Crystal	Functional	Interface energy [J/m²]
AlGaN2(0001)–CuAl2 interface	r2SCAN meta-GGA	0.48
H-terminated diamond(001)–Cd interface	r2SCAN meta-GGA	0.42
AlN(000-1)–Yb3Ge5 interface	r2SCAN meta-GGA	1.68
GaN(10-10)–Mg2La interface	r2SCAN meta-GGA	-0.97
CoPt on β-Ga2O3(100)	r2SCAN meta-GGA	1.88
GaN(10-10)–CrB2 interface	r2SCAN meta-GGA	1.82
TiCo3 on 4H-SiC(0001)	r2SCAN meta-GGA	1.11
TiCo2 on GaN(0001)	r2SCAN meta-GGA	0.78